Calculated properties

## Zr3SiO8 in I-42m, Al on Zr's site, site 4d at 0 0.5 0.25
r2SCAN with HSE06 band edges results
unpaired-electron count n$_{unp}$ at a net charge of +1: 0.00
unpaired-electron count n$_{unp}$ at a net charge of 0: 1
unpaired-electron count n$_{unp}$ at a net charge of -1: 0.00

## CoGaY(0 0 1) in #62, outermost layer Y, subsurface Ga
r²SCAN results
directionally averaged tensile surface stress: 1.5 N/m